Formula	Space group	System	Functional	Remark	Result
(11-20)-oriented Co3Ni surface	No. 166	7.3 Å thick film	r2SCAN+rVV10	-	electronic density of states near the Fermi level (within about 0.2 eV) 0.887 states/eV per atom; DOS spin polarization near E_F -64.02 %; largest atomic spin magnetic moment 2.081 μB
PtAu5Cu6	No. 71	neutral Vac_Cu (next to 6 Au, 4 Cu and 2 Pt), cell size N_atoms = 36	r2SCAN	-	average outward breathing displacement of the defect's nearest neighbours -0.026 Å; largest displacement magnitude among host-lattice atoms 0.112 Å
Li7VN4	P42/nmc	neutral V-on-Li antisite (next to 4 Li, 4 N and 2 V), 48-atom cell, from the pure elements	PBEsol	-	defect formation energy 1.7 eV
Mg8Ga	No. 139	-	r2SCAN+D3(BJ)	-	electronic density of states near the Fermi level (within about 0.2 eV) 0.344 states/eV per atom
PdV2Te6	-	W_V in a sheet, 1 out of 6	PBEsol	-	vacuum work function 4.7 eV
AlNbCN	No. 156	-	r2SCAN	-	volume per atom 13 A^3/atom
MgAuIn	No. 216	-	r2SCAN+SOC	-	volume per atom 22 A^3/atom
(010)-oriented La2NiGaSi2 surface	No. 44	4.2 Å thick film	r2SCAN	-	vacuum work function 2.9 eV
HfSn2Se6	No. 148	Sb_Se, 1 out of 24	r2SCAN+D3(BJ)	-	a-axis length 6.746 Å; c-axis lattice parameter 18.67 Å; average bond length at the dopant site (3 nearest neighbors) 2.614 Å; relative variation of the volume per atom 3.432 %
Mg2CrCo3S8	No. 166	neutral S_Mg, pure-element reservoirs, 28-atom supercell	r2SCAN	not the ground state	defect formation energy 4.6 eV
CaZn2Al2	-	(100)-cut slab, thickness: approx. 8 Å	LDA	-	computed energy band gap 0.0 eV
Cs2MgSnTe4	I-42m	(100) surface, 9.0 Å film	PBEsol+D3(BJ)	-	IP 5.3 eV
Y5ScRh3Pd3	No. 44	-	HSE06	-	volume per atom 20 A^3/atom
(110)-oriented Zr8Sn surface	No. 139	20.4 Å thick film	HISS	doubtful: it includes the strain energy of another functional's geometry	surface energy σ 1.9 J/m2
Hf5CN4	C2/m	(100) surface, 9.2 Å film	HSE06	-	vacuum work function 4.0 eV
(101)-oriented AuAg2S2 surface	No. 139	10.8 Å thick film	r2SCAN+SOC	-	electronic density of states near the Fermi level (within about 0.2 eV) 0.286 states/eV per atom
CsPbInCl6	No. 149	Al_Pb, 1 out of 6	r2SCAN	-	net magnetic moment of the simulation cell (spin only) 1.001 μB; largest atomic spin magnetic moment 0.144 μB
Fe3PtN	No. 221	-	LDA	-	electronic density of states near the Fermi level (within about 0.4 eV) 0.931 states/eV per atom; DOS spin polarization near E_F -55.51 %; largest atomic spin magnetic moment 2.492 μB
(010)-oriented ScTeSe surface	No. 63	21.7 Å thick film	PBEsol	-	computed energy band gap 0.0 eV
Ti3Co4Cu	No. 166	Fe_Co (next to 6 Co, 3 Cu and 5 Ti), 1 out of 16	vdW-DF3-opt2	-	electronic density of states near the Fermi level (within about 0.4 eV) 0.748 states/eV per atom
ordered In0.5Ga0.5As	No. 121	neutral Vac_As (next to 1 Ga and 3 In), pure-element reservoirs, 32-atom supercell	r2SCAN-L	doubtful: it includes the strain energy of another functional's geometry	defect formation energy 2.4 eV
Ru2Ir3Zn	No. 123	-	PBEsol	-	volume per atom 14 A^3/atom
Ag12Zn3Al	No. 123	neutral Vac_Zn (site 2 of 2), pure-element reservoirs, 32-atom supercell	MACE-MPA-0 (machine-learned potential)	-	defect formation energy 0.8 eV
(10-11)-oriented Ni2Sn3 surface	No. 167	10.5 Å thick film	HSEsol	-	computed energy band gap 0.0 eV
Sr3AuIn3Ge2	No. 189	-	BLYP	-	computed energy band gap 0.0 eV
Ir2Rh3Pt2	C2/m	-	r2SCAN	-	average nearest-neighbor distance around Ir (CN = 12) 2.718 Å
VWRu6	No. 187	neutral antisite vanadium on the Ru sublattice (site 1 of 2), cell size N_atoms = 24	r2SCAN	-	average outward breathing displacement of the defect's nearest neighbours 0.014 Å; largest displacement magnitude among host-lattice atoms 0.247 Å
CaSi3	No. 139	As_Si (site 2 of 2), 1 out of 48	PBEsol	-	substitutional energy -0.2 eV
Ru2Pt2CuAgAl12	I4mm	-	MACE-MPA-0 (machine-learned potential)	doubtful: the cell and its end members may not have kept one structure	ΔH_mix relative to RuPtCuAl6 (P4mm) and RuPtAgAl6 (P4mm) 5.394 meV atom⁻¹
Sc5Co4Pd	No. 123	-	MACE-MPA-0 (machine-learned potential)	-	frequency of the lowest Γ-point optical mode (negative values denote imaginary frequencies) 54.97 cm-1
LaNi6Si4	No. 187	neutral Vac_Si (9-fold site), cell size N_atoms = 33	r2SCAN	-	average outward breathing displacement of the defect's nearest neighbours -0.030 Å; largest displacement magnitude among host-lattice atoms 0.034 Å
(010)-oriented NbP2 surface	No. 12	9.7 Å thick film	HSE06	doubtful	vacuum work function 4.6 eV